## rhombohedral YOF [R-3m], Se(F) center
r2SCAN results
Q_Bader(Se), q = +5: 1.86 e
Q_Bader(Se), q = +3: 0.76 e
Q_Bader(Se), q = +1: -0.19 e
Q_Bader(Se), q = -1: -1.21 e